First-principles data

HSE06+SOC predicts that In0.375Ga0.625As0.8125Sb0.1875/Al0.0625Ga0.9375As0.125Sb0.875, coherently strained to (001)-oriented InP has an electron barrier from the first layer into the second of 0.732 eV, a hole barrier from the first layer into the second of -0.494 eV, a calculated first layer's gap of 0.505 eV and a calculated second layer's gap of 0.743 eV.